Calculated properties

At the PBE level, NbVN2 [P3m1] (uniaxial strain ∥ [1-100]: -1%) (remark: doubtful: the average over energy may be far from the value at the Fermi level itself, and can even change the other way) shows a density of states within about 0.2 eV of the Fermi energy of 0.548 states/eV per atom.
According to PET-OMat-S (machine-learned potential), MnNi2Cu [Cmmm] (+0.5% uniaxial strain along [100]) (remark: doubtful: it relaxed to a cell whose proportions differ from the given one's by over 8%) has a mean atomic volume of 11.6 Å3/atom.
According to PET-OMat-S (machine-learned potential), defect chalcopyrite CdAl2Te4 (+3% equibiaxial strain in (001), other strain components zero) has an energy relative to the unstrained structure of 9.732 meV per atom and an average of the two in-plane principal stresses (tension taken as positive) of 1.424 GPa.
At the PBEsol level, orthorhombic ZnGeN2 [Pna21] shows a lowest optical-branch frequency at the BZ center (negative for an imaginary mode) of 125.7 1/cm, a mean electronic dielectric constant ε∞ of 6.013 and a mean long-wavelength refractive index of 2.452. As measured, ZnGeN2 (Pna21) has a refractive index of 2.34 (film, at 632.8 nm, in the basal plane, TM guided mode, assumed to be n_y).
At the revTPSS level, LaLuAl2O6 [Imm2] shows an average electron effective mass of 0.76 m₀.
According to MS2, wurtzite AlN [P63mc] (-0.5% biaxial strain in the (10-10) plane) has a calculated direct gap Eg,dir of 4.452 eV. Measurements on unstrained AlN (adamantine, P63mc) find a band gap of 6.2 eV (300 K).
According to MACE-MPA-0 (machine-learned potential), MnFePtNi [Cmmm] has a K0 of 156 GPa.
According to HSE06@PBE, LaAlY2O6 [P3m1] has a calculated band gap Eg of 4.53 eV.